Calculated properties

h-BN in P63/mmc, hexagonal, boron antisite on the nitrogen site paired with a nitrogen antisite on the boron site by HSE06 → trap level Et − Ev (0/+) 0.44 eV, trap depth Ec − Et (0/+) 5.11 eV, trap level Et − Ev (2-/0) 3.08 eV, trap depth Ec − Et (2-/0) 2.48 eV
Ir3Si5 in P21/c, monoclinic, nitrogen atom occupying a silicon lattice site, Wyckoff position 4e at (0.45, 0.22, 0.31) by DD-RSH-CAM → trap level Et − Ev (3-/-) 1.01 eV, trap depth Ec − Et (3-/-) 0.30 eV
Te2SO7 in Pmn21, orthorhombic, oxygen vacancy, 2a site at (0, 0.06, 0.91) by HSE06 (remark: The perfect crystal gains by a distortion that a defect or a carrier set off in another calculation, so it is probably unstable at 0 K, and these numbers are for the undistorted form) → trap level Et − Ev (0/2+) 1.86 eV, trap depth Ec − Et (0/2+) 2.59 eV
K2Zr(BO3)2 in R-3m, rhombohedral, niobium atom occupying a zirconium lattice site by HSE06 → trap level Et − Ev (0/+) 3.01 eV, trap depth Ec − Et (0/+) 2.29 eV, trap level Et − Ev (-/0) 4.55 eV, trap depth Ec − Et (-/0) 0.75 eV